DFT results

1. trigonal Y3Al2InN6 (P3m1): GGA-PBEsol mixing energy relative to YAlN2 and YInN2 in the P3m1 structure 14.49 meV atom⁻¹, direction-averaged hole mass mh (harmonic mean) 0.504 m_e